Calculated properties

HSE06 with spin-orbit coupling gives Ba2Bi2O2Te3 (space group C2/m) a difference between the direct and fundamental band gaps (HSE06+SOC) of 0.00 eV and a HSE06 band gap reduction due to spin-orbit coupling of 0.70 eV. HSE06 with spin-orbit coupling gives orthorhombic CsBaBi (space group Pnma) a difference between the direct and fundamental band gaps (HSE06+SOC) of 0.00 eV and a HSE06 band gap reduction due to spin-orbit coupling of 0.30 eV. HSE06 with spin-orbit coupling gives trigonal CaZn2Sb2 (space group P-3m1) a difference between the direct and fundamental band gaps (HSE06+SOC) of 0.00 eV and a HSE06 band gap reduction due to spin-orbit coupling of 0.25 eV. HSE06 with spin-orbit coupling predicts that Cs2CuTaSe4 (space group Fddd) has a difference between the direct and fundamental band gaps (HSE06+SOC) of 0.33 eV and a HSE06 band gap reduction due to spin-orbit coupling of 0.05 eV. HSE06 with spin-orbit coupling predicts that rucklidgeite (PbBi2Te4) has a difference between the direct and fundamental band gaps (HSE06+SOC) of 0.06 eV, a HSE06 band gap reduction due to spin-orbit coupling of 0.62 eV and an energy gap E_g from HSE06 neglecting spin-orbit interaction of 0.78 eV. HSE06 with spin-orbit coupling predicts that orthorhombic CaSnO3 (space group Pnma) has a difference between the direct and fundamental band gaps (HSE06+SOC) of 0.10 eV and a HSE06 band gap reduction due to spin-orbit coupling of 0.00 eV. HSE06 with spin-orbit coupling predicts that CaY2O4 (space group Fd-3m) has a difference between the direct and fundamental band gaps (HSE06+SOC) of 0.11 eV and a HSE06 band gap reduction due to spin-orbit coupling of 0.00 eV.